compound  system  theory  remark  result
freestanding (001)-oriented tetragonal Hf0.5Zr0.5O2 (P42/nmc) thin film with a thickness of 6 cation layers  indexed on a 3.6 × 3.6 × 5.2 Å cell, Hf and Zr in alternate planes, with 2 HF taken up on each face per 26 Å² cell  r2SCAN+rVV10  not checked against measurements; it may have no barrier to the lower form; sensitive to the arrangement of H; only metastable; the k-mesh can miss a band edge  ionisation energy (mean of both faces) 7.63 eV; electron affinity (mean of both faces) 3.09 eV; computed band gap (counting any surface states) 4.54 eV
freestanding HfO2 membrane with (100) faces and 6 cation layers, derived from the polar oIII polymorph (Pca2_1)  polar axis c, with 1 × (O replaced by 2 F) on each face per 25 Å² cell  r2SCAN+rVV10  not checked against measurements; the k-mesh can miss a band edge  ionisation energy (mean of both faces) 8.27 eV; electron affinity (mean of both faces) 3.28 eV; computed band gap (counting any surface states) 4.99 eV
a free-standing (100) film of 8 cation layers cut from tetragonal (P42/nmc) ZrO2  indexed on a 3.6 × 3.6 × 5.2 Å cell, with 2 × (O replaced by 2 F) on each face per 37 Å² cell  r2SCAN+rVV10  the same calculation in HSE06 missed its lab check; the k-mesh can miss a band edge  ionisation energy (from the bulk band edge, mean of both faces) 9.82 eV